Within r2SCAN, an In atom (bonded to 6 O; 3.32 Å from the defect) at interstitial H (charge -1; as H on metal; nearest metals In at 1.9 Å, Zn at 1.9 Å, In at 2.3 Å, Ga at 3.1 Å and In at 3.3 Å) in InGaZnO4 in a low-density amorphous state at 4.75 g/cm³ (remark: such values missed their lab check, which had only other elements; a learned potential made the glass; usually not the lowest form at this charge; includes a lasting rearrangement of the glass) is found to have a C_Q(¹¹⁵In) of -136 MHz and a η_Q of 0.32.